## V2Pb (I4/mmm), on the lattice of Ta2Pb
HSE results
calculated band-gap energy: 0.00 eV